{"formula": "Cu₂ZnSiTe₄", "sg": "Ama2, #40", "xc": "r2SCAN", "cell volume per atom [Å3/atom]": 26.6}
{"formula": "V", "sg": "Pm3̄n, #223", "xc": "HSE12s", "calculated E_gap [eV]": 0.00, "experimental value": "V (Im-3m): band gap 0 eV (a metal, no gap)"}